Simulation summary

According to r2SCAN on HSE06 geometries, Fe_Sn in tetragonal rutile stannic oxide (charge 0, spin 2, about D2h symmetry, nucleus: Sn with 6 O at 2.04 to 2.08 Å, 3.7 Å from the atom with the most spin, mean of 4 alike) (remark: the isotropic part lacks core polarization) has a ¹¹⁹Sn isotropic hyperfine parameter of -18.3 MHz and an anisotropic ¹¹⁹Sn hyperfine coupling constant b (A∥ = a + 2b) of -1.46 MHz.